First-principles data

Ti2HfSr3O9 (#123), at 5 GPa / HSEsol / computed VBM–CBM gap 3.29 eV
ordered MgCl1.5Br0.5 (#156) / GW (G0W0 from PBE) / computed VBM–CBM gap 7.01 eV
ordered Hf0.25Zr0.75O2 (#47), at 9 GPa / DFT-r2SCAN / computed VBM–CBM gap 3.98 eV
SnGeSi2O8 (P3) / DFT-PBEsol / computed VBM–CBM gap 2.91 eV
Ga2AsSb (P3m1), on the lattice of In2AsSb / DFT-HSE06 / computed VBM–CBM gap 0.00 eV [experimental value: unstrained GaAs0.5Sb0.5 (alloy, F-43m): band gap 0.81 eV]
MgY2GeO6 (P4/mmm), on the lattice of MgLa2GeO6 / DFT-r2SCAN / computed VBM–CBM gap 3.10 eV
ZnNTe3 (#12) / PBE+D3(BJ) / computed VBM–CBM gap 0.00 eV
Al5AgS8 (#216) / PBE0 / computed VBM–CBM gap 3.02 eV